DFT results

[PBE] monoclinic Na2Cs2Sb2O5 (Cm): ΔE_f = -1.48 eV/atom
[PBEsol] orthorhombic V3TaO8 (Amm2), uniaxial [010] strain of +1%: volume = 12.0 Å³/atom
[r2SCAN] HfMoN2 (P-3m1): Fermi velocity averaged over the Fermi surface = 4.031 10⁵ m/s
[LDA] cubic BYNO (Fm-3m): ΔE_f = -3.47 eV/atom
[PBEsol] monoclinic NiNbGe2Si2 (C2), at 20 gigapascals: volume = 13.0 Å³/atom
[PBEsol] cubic AlLa3 (Pm-3m): volume = 29.2 Å³/atom
[PBE] indium monoselenide, nanosheet, +1% in-plane biaxial strain: electron band mass = 0.18 m₀
[LDA] orthorhombic PbZnS2 (Pmmn): ΔE_f = -0.62 eV/atom